| Crystal | Symmetry | Case | Functional | Remark | Result |
|---|---|---|---|---|---|
| 2H-molybdenum disulphide | P63/mmc, #194 | (H(i)–Ta(Mo)) defect complex, 2H polytype, experimental lattice, charge 0, C2v symmetry | r²SCAN | - | mean distance from H to 2 Mo neighbours (for the defect's H) 1.828 Å; net spin moment 0 μB |
| shorted metal-ferroelectric-metal structure of Pca2_1 Hf0.5Zr0.5O2(001) with Ti-terminated TiN(111) as top and bottom electrodes | - | 8 cation planes thick, ordered alloy, rock-salt TiN strained to fit the film, single domain, polarization counted from cubic fluorite, with Al in place of all the outermost cations and 1/2 O removed for each outermost cation at its top interface, polarized away from the top interface | TASK on r2SCAN+rVV10 geometries | not checked against measurements; the film became distorted at an interface; the reference film became distorted at an interface | shift of the top interface's electron barrier from the stoichiometric interface's 0.58 eV |
| trinickel silicide (Ni3Si) | Pm-3m, #221 | vacancy-mediated migration of germanium, Ge substituting for Ni together with an Ni vacancy as the initial state, whose lowest-energy solute-vacancy complex places Ge on an Si site | RPBE on r2SCAN geometries | not checked against measurements; the host rearranges differently round the pair and the lone vacancy | solute-vacancy binding energy (positive if they attract) 0.34 eV |
| amorphous ternary oxide containing indium and zinc in a mole ratio of 2 to 1 | - | O atom (bonded to 3 In at 2.05 to 2.15 Å), quenched sample no. 6, free of defects | HSE06 on r2SCAN geometries | such values missed their lab check; a learned potential made the glass | quadrupole coupling C_Q of ¹⁷O 3.41 MHz |